Computed values

When SiCl2N(CH3)2* → N(CH3)2* + SiCl2* over the Si-terminated (011) facet of RhSi (MnP-type structure, b < a < c) is calculated with RPBE//rev-vdW-DF2, the activation barrier relative to the adsorbed reactant is 0.39 eV.
When a Si atom (in ClH2Si; bonded to 2 H and Cl, and to O of the surface) of reacted SiH2Cl2 (split into ClH2Si (on O) and Cl (on Ga)) on a-InGaZnO4 with OH coverage of 6.9 nm⁻² (coverage 0.86 per nm²) is calculated with r2SCAN+rVV10 (remark: one small patch, and a learned potential made the glass; the surface is metastable, as it has a lower form; other products may be lower), the smallest bond length d(Si–H) is 1.47 Å, the distance from Si to its farthest bonded H neighbor is 1.48 Å, the d_Si-Cl is 2.08 Å, the Si–O(surf) bond length is 1.63 Å and the height h above the top non-H atom of the adsorbate-free slab is 0.8 Å.
We ran DFT (r2SCAN) on the Σ11 (77-1)/(-5-57)[1-10] asymmetric tilt grain boundary in fcc Al and found that its minimum Al-Al distance is 2.60 Å.
We ran r2SCAN ΔSCF on r2SCAN+rVV10 geometries on a Si atom (in C4H12NSi; bonded to 2 C and N, and to N of the surface) of reacted SiMe3(NMe2) (split into C4H12NSi (on Ga and N) and CH3 (on Ga)) on bare GaN(10-10) (coverage 1.01 per nm²) (remark: its lab check passed, but had no case like this; other products may be lower) and found that its Si 2p3/2 binding energy (referenced to the vacuum level of the adsorbate-free surface, calibrated to one measured line) is 106.41 eV.
We ran DFT (r2SCAN) on Ta (Im-3m, no. 229) (in shear on (123) along [11-1], other stresses relaxed) and found that its deformation energy (1.4% strain in shear) is 0.6 meV/atom, its deformation energy (3.5% strain in shear) is 4.0 meV/atom, its deformation energy (7% strain in shear) is 16.3 meV/atom, its deformation energy (8.8% strain in shear) is 24.9 meV/atom, its deformation energy (9.6% strain in shear) is 29.7 meV/atom and its deformation energy (10.5% strain in shear) is 34.4 meV/atom.
We ran RPBE//r2SCAN+rVV10 on the reaction SiH2(NEt2)2 → SiH2(NEt2)* + NEt2* (SiH2(NEt2)2 = bis(diethylamino)silane) on clean W(110) (1.13 nm² cell) (remark: r2SCAN+rVV10 missed its lab check on barriers; crowded by its periodic images) and found that its activation barrier from the adsorbed state is 0.35 eV and its energy of the transition state with respect to the separated reactants is -1.02 eV.
When a single Rh adatom at a B-type step on Rh(111) with 50% W in the edge row, at every other site is calculated with DFT (PBEsol) (remark: the same calculation in r2SCAN+rVV10 missed its lab check on barriers; the added element's arrangement is assumed), the terrace hopping barrier, upper terrace is 0.307 eV, the step-edge diffusion barrier (hopping along the step's foot) is 1.080 eV, the interlayer hopping barrier Ea, upper step edge → lower terrace is 0.353 eV, the saddle-point energy for hopping down the step relative to the terrace-diffusion saddle point is -0.590 eV, the step-edge exchange barrier for downward transport, referenced to the adatom at the upper edge is 0.510 eV and the Ehrlich–Schwöbel barrier via atomic exchange (saddle-point energy at the step minus that on the terrace) is -0.433 eV.
When nitrogen substituting for oxygen in amorphous indium gallium zinc oxide (In:Ga:Zn = 1:2:1) (at an O site originally bonded to Ga at 1.84 Å, Zn at 1.92 Å, In at 2.10 Å, Fermi level at the conduction band minimum, against ½N2 and ½O2) is calculated with DFT (r2SCAN) (remark: a learned potential made the glass; not checked against measurements, and a related check on crystals missed; one site in one model), the defect formation energy, q = +1 is 5.88 eV.
When amorphous gallium zinc oxide (5:1 Ga:Zn) with one O replaced by N (at an O site originally bonded to Ga at 1.90 Å, Ga at 1.92 Å, Zn at 2.01 Å, Zn at 2.12 Å) is calculated with HSE06 (relaxed in HSE06) (remark: a learned potential made the glass; not checked against measurements, and a related check on crystals missed; one site in one model), the (+/0) level's depth below the conduction band minimum is 1.38 eV, the (0/−) level's depth below the conduction band minimum is 1.76 eV, the (+/−) level relative to the valence band maximum is 1.86 eV, the (+/0) level relative to the valence band maximum is 2.05 eV and the (0/−) level relative to the valence band maximum is 1.67 eV.
When non-polar orthorhombic (Pbcn) HfO2 with Gd on 6.25% of the cation sites and Ta on 6.25% of the cation sites (stress-free, one quasi-random Hf28Gd2Ta2O64 cell) is calculated with r2SCAN+rVV10 (remark: not checked against measurements), the relative energy with respect to the ferroelectric Pca2_1 phase is 61.0 meV per formula unit.
We ran transition-state theory on rev-vdW-DF2//r2SCAN+rVV10 on the reaction [C6H6N]* + MoCl5 → Cl* + [C6H6N]MoCl4 at a full inhibitor layer of aniline (bound by aniline + OH* → C6H6N* + H2O; 4.2 per nm²) on Cu2O(100) with 5.6 bridging OH per nm² (a model of copper's native oxide) (1.43 nm² cell, gas at 10 Pa) (remark: not checked against measurements; a surface atom is drawn up, over an unknown barrier; from a constrained structure, not a true saddle; its electronic state is in doubt; the adsorbed precursor is ionized, so this holds only at about one per cell; with estimated vibrations) and found that its Arrhenius activation energy for reaction from the adsorbed state (400 °C) is 2.25 eV and its log10 of the surface reaction rate constant relative to the adsorbed state, k in s⁻¹, T = 400 °C is -4.0.
When an N atom (in C16H41N4Nb; bonded to H, 2 C and Nb; donating an H bond to O; N-C 1.49 Å, N-Nb 2.38 Å) of reacted Nb(NtBu)(NEt2)3 (turned into C16H41N4Nb (with H2 from the slab, on O)) on α-cristobalite SiO2(101) slab with single (Q3) silanols at a coverage of 4.9 nm⁻² (coverage 0.61 per nm²) is calculated with r2SCAN on r2SCAN+rVV10 geometries (remark: other products may be lower), the ground-state Bader charge of N is -1.18 e, the net Bader charge of the core-ionized nitrogen atom, core-hole charge included is -1.20 e and the adsorbate Bader electron gain in the core-hole state (overstates charge transfer) is 0.08.
We ran HSE06 (relaxed in HSE06) + transition-state theory with r2SCAN prefactors on interstitial H in amorphous In-Zn oxide (In:Zn = 1:1) (162-atom sample no. 6) (remark: a learned potential made the glass; the activation energy is too high, to judge by measurements; the highest saddle's energy is only estimated) and found that its activation energy Ea for diffusion of the defect with charge +1 between 100 and 400 °C is 1.02 eV and its log10 of the diffusion prefactor in cm²/s (charge +1, 100 to 400 °C) is -2.2.
We ran DFT (r2SCAN) on N at the coincidence interface of Ru(0001) with Ti-terminated TiN(111) (one solute atom per 1.01 nm², matched at 16:13 surface cells, rotated by 13.9°, TiN strained by 0.3% and 0.3%) (remark: this method missed its lab check; an idealized interface, with no sites tried inside the TiN; the conductor would break within itself first) and found that its Rice-Wang ΔW_sep per solute, solute retained on the cleaved Ru surface (< 0 embrittling) is -0.10 eV and its change in ideal work of separation per area, solute remaining on the Ru surface is -0.02 J m⁻².
When an O atom (bonded to 4 Zn; 3.15 Å from the defect) at an O vacancy holding two H (charge +2; as one H on metal and a hydroxyl; the missing O was bonded to 1 Ga and 2 Zn; nearest metals Ga at 1.8 Å, Zn at 1.9 Å, Zn at 2.9 Å, Ga at 3.3 Å and Zn at 3.4 Å) in amorphous phase of In-Ga-Zn-O with 1:1:4 cation stoichiometry is calculated with DFT (r2SCAN) (remark: such values missed their lab check; a learned potential made the glass), the ¹⁷O NMR quadrupolar coupling parameter C_Q is 1.60 MHz and the asymmetry parameter of the nuclear quadrupole interaction is 0.14.
We ran r2SCAN with semicore states on a Ga atom (bonded to 4 O at 1.81 to 1.87 Å) in amorphous phase of In-Ga-Zn-O with 1:1:2 cation stoichiometry (defect-free, quenched sample 1) (remark: such values missed their lab check; a learned potential made the glass) and found that its ⁷¹Ga QCC (C_Q) is -10.7 MHz.
When the reaction SiH3(g) + H* → SiH4(g) (abstraction by a radical) at a surface Si atom at a step's edge on H-terminated Si(001)-(2×1) with nonrebonded SB steps (4.73 nm² cell) is calculated with RPBE//r2SCAN+rVV10 (remark: not checked against measurements), the reaction energy from separated reactants to separated products is -0.57 eV, the E(adsorbed products) − E(separated reactants), before desorption is -0.36 eV and the product desorption energy is -0.21 eV.
When the reaction HfCl4 → HfCl3* + Cl* at a full inhibitor layer of methanethiol (bound by MeSH → CH3S* + ½ H2; 6.3 per nm²), less one molecule per cell, on clean Ru(0001) (1.57 nm² cell) is calculated with r2SCAN+rVV10 (remark: an unconfirmed saddle; the inhibitors move aside, over an unknown barrier), the Bader partial charge on the reacting Ru atom in the transition-state structure is -0.15 e, the Bader partial charge on the reacting Hf atom in the transition-state structure is 2.17 e and the Bader partial charge on the reacting Cl atom in the transition-state structure is -0.52 e.
We ran r2SCAN+rVV10 on the reaction HfCl2* + F* + SiCl4(g) → HfCl3* + SiFCl3(g) at a top Hf atom (originally bonded to 6 F) on HfF4 in amorphous form (1.39 nm² cell) (remark: not checked against measurements; a state may be metastable; one site of one small amorphous model) and found that its ΔE_uptake of the ligand is -0.11 eV.
When wurtzite GaN co-doped with Li (4.17% of cation sites) and P (4.17% of cation sites) (stress-free, one quasi-random Ga44Li2P2N48 cell, single domain) is calculated with hybrid DFT (HSE06) (remark: the same calculation in r2SCAN+rVV10 missed its lab check), the piezoelectric tensor component d33 is 2.6 pm/V, the piezoelectric tensor component d31 is -1.4 pm/V, the piezoelectric tensor component d15 is -2.9 pm/V and the effective piezoelectric coefficient d33,f of a clamped film along c is 1.94 pm/V.
When the initial uptake of MoCl5 after the inhibitor butylphosphonic acid (100 Pa; a layer with a one-molecule gap in each cell wherever it stays) on H/Si(100)-(2×1) (1 H per dimer atom) vs a-SiO2 (OH density 4.1 nm⁻²) (precursor at 10 Pa) is calculated with transition-state theory on HSE06-D3(BJ)//r2SCAN+rVV10 (no better than guessing on published processes) (remark: r2SCAN+rVV10 missed its lab check on sticking probabilities; first steps on ideal surfaces, not a film's selectivity; one patch of a glass that a learned potential made; the slab has a lower form; this approach missed its lab check on selectivity), the common logarithm of the H-terminated Si to SiO2 uptake-rate ratio at T = 250 °C is -1.5, the common logarithm of the H-terminated Si to SiO2 uptake-rate ratio at T = 400 °C is -1.9 and the common logarithm of the H-terminated Si to SiO2 uptake-rate ratio at T = 550 °C is -2.1.
When the gas-phase dissociative ionization e⁻ + C2H3F → CH2=CF + H⁺ + 2 e⁻ (parent molecule: fluoroethylene) is calculated with r2SCAN-D4//ωB97X-D3(BJ), the Eth (thermochemical, 0 K) is 18.14 eV.
We ran DFT (PBEsol) on Al2 La1 (Fd-3m, no. 227) (remark: not checked against measurements) and found that its unbound Schottky defect formation energy per f.u. is 4.42 eV, its antisite defect pair formation energy in the dilute limit, without binding energy is 3.43 eV, its Al Frenkel pair formation energy for well-separated defects is 4.75 eV and its La Frenkel pair formation energy for well-separated defects is 7.18 eV.
We ran r2SCAN+rVV10 with HSE06 band edges on a Fe interstitial defect in zinc-blende InSb (F-43m, no. 216) (remark: a lower state may be missing; a charge may not be stable; a further charge may be stable; this method missed its lab check) and found that its most positive thermodynamically stable charge state is 2 e.
When one Xe atom in silicon oxycarbide (amorphous, 9 at% C, 0 at% H, model formula Si42C10O64) (at one cell's lowest site, centred 3.46 Å from the nearest atom of the undisturbed glass, closest contact Xe to O 3.49 Å) is calculated with PBE0-D3(BJ) on r2SCAN+rVV10 geometries (remark: not checked against measurements; the glass is a bond-switching model), the ΔE_sol (free gas → dissolved state, negative if exothermic) is -0.47 eV.
When the second activated complex formed as F⁻ breaks the Si–N bond of Si(CH3)2(NH2)-NHSiH3 (a cluster mimicking SiCN) in aqueous solution (3 further explicit waters, etchant at 1 mol/L, associative path; at this point: Si-N breaks and H transfer) is calculated with ωB97M-V/SMD//B3LYP-D4, the WBI(Si–N_leaving) is 0.43, the net atomic charge of the silicon centre from intrinsic atomic orbitals is 1.62 e and the IAO charge on the leaving N is -1.06 e.
When the polar o-phase of ZrO2 (Pca2₁) ((111) film at -2% biaxial strain, uniform polarization reversal with oxygen crossing the cation planes, through Pbcm) is calculated with HSE06 on r2SCAN+rVV10 geometries (remark: not checked against measurements), the ΔEsw (switching barrier) is 147.1 meV per formula unit.
We ran rev-vdW-DF2//r2SCAN+rVV10 on the reaction Ru(EtCp)2 → C14H17Ru* + H* (by C-H scission, on the surface's metal atoms; Ru(EtCp)2 = bis(ethylcyclopentadienyl)ruthenium) at a full inhibitor layer of acetic acid (bound by AcOH → C2H3O2* + ½ H2; 5.6 per nm²) on bare TiN(100) (1.78 nm² cell) (remark: not checked against measurements; from a constrained structure, not a true saddle) and found that its energy of the transition state with respect to the separated reactants is 2.82 eV, its activation barrier from the adsorbed state is 3.29 eV and its change in transition-state energy due to the inhibitor (inhibited − uninhibited, most favorable site on each) is 2.33 eV.
When polar Pca2₁ HfO2 containing Ba on 6.25% of cation sites together with compensating O-site vacancies on 3.12% of O sites ((001) film at 0% biaxial strain, one quasi-random Hf30Ba2O62 cell, single domain, axis 1 the long one and 3 along the polarization as counted from fluorite) is calculated with DFT (r2SCAN) (remark: not checked against measurements), the d33,eff of a clamped film along the film normal is -3.94 pm/V.
We ran rev-vdW-DF2 on SiBrCl adsorbed on Si-terminated TaSi2(10-12) and found that its net Bader charge of the adsorbate is -0.20 e, its work-function difference between the surface with and without the adsorbate, one adsorbate per 1.53 nm² is 0.23 eV and its maximum harmonic vibrational wavenumber of the adsorbate is 505 cm⁻¹.
When an O atom (bonded to 3 Ga; 2.88 Å from the defect) at an O vacancy holding one H (charge +1; as H on metal; the missing O was bonded to 2 Ga and 2 Zn; nearest metals Ga at 1.8 Å, Zn at 2.1 Å, Ga at 2.4 Å, Zn at 2.6 Å and Ga at 3.4 Å) in gallium zinc oxide (amorphous, 2 Ga per 1 Zn) is calculated with HSE06 on r2SCAN geometries (remark: such values missed their lab check; a learned potential made the glass), the ¹⁷O NMR quadrupolar coupling parameter C_Q is 6.35 MHz.
We ran DD-PBE0 on r2SCAN+rVV10 geometries on perovskite SrTiO3 with 4 Ba for Sr in 8 formula units (one quasi-random cell, (001) film at +3% biaxial strain, space group Ama2) (remark: not checked against measurements; for one orientation of the dopants) and found that its calculated bandgap is 4.0 eV.